Q: What does rVV10 give for MgO3Sn (space group P21/m) (ε_biax = -1.5% in the (001) plane)?
A: The softest optical mode frequency at q = 0 (negative if unstable) is 79.98 cm^-1.

Q: What does GGA-PBEsol give for Cd2Be2S3Se (space group R3m) (-1.5% uniaxial strain along [1-100]) (remark: without LO-TO splitting)?
A: The maximum zone-center phonon frequency (no LO-TO splitting) is 613 cm^-1.